Task: estimate the r²SCAN result for Cu$_2$VTe$_3$ (C2/m).
Answer: heat of formation -0.3 eV/atom

Q: What does r²SCAN give for RaLa$_2$H$_8$ (Immm)?
A: The V$_{zz}$(Ra) is -14.0 ×10²¹ V/m², the (V$_{xx}$ − V$_{yy}$)/V$_{zz}$ at the Ra site is 0.75, the V$_{zz}$(La) is -6.18 ×10²¹ V/m², the (V$_{xx}$ − V$_{yy}$)/V$_{zz}$ at the La site is 0.26, the absolute value of the nuclear quadrupole coupling constant of lanthanum is 30.8 MHz and the highest nuclear quadrupole resonance frequency of lanthanum is 6.55 MHz.

Task: estimate the r²SCAN result for Zr$_2$MnZn (P4/mmm).
Answer: lightness (L*) 77, redness (a*) 0.00, CIELAB b* 7 and CIELAB chroma 7

Task: estimate the r²SCAN result for Ga2SeS2 (Cc).
Answer: electron effective mass at 7° from the normal to the ab plane 0.21 m_0, electron effective mass m$_e$* along the b direction 0.29 m_0 and electron effective mass along a direction 7° from [100] 0.33 m_0

Q: What does r2SCAN+U give for Na$_3$Li$_2$PuO$_6$ (C2/m)?
A: The saturation magnetic polarisation J$_s$ is 0.086 T.

Q: What does r2SCAN+rVV10 give for SrMg$_3$Br$_8$ (R$\bar{3}$m)?
A: The convex hull distance ΔE$_{hull}$ is 57 meV per atom, the cohesive energy of the solid is 3.43 eV/atom and the mass per unit volume is 3.79 g/cm^3.

Task: estimate the r²SCAN result for LiNdSn (P6$_3$mc).
Answer: reflectivity at 450 nm 38 %, reflectivity at 550 nm 45 %, reflectivity at 633 nm 50 % and reflectivity at 650 nm 50 %

Q: What does r²SCAN give for Y$_2$NiGe$_4$ (Amm2)?
A: The modulus of elasticity in shear is 54.8 GPa, the modulus of elasticity is 137 GPa, the Poisson's coefficient ν is 0.25, the mass per unit volume is 6.49 g/cm^3, the bulk modulus under hydrostatic loading is 90.3 GPa and the elastic anisotropy index Aᵁ is 0.24.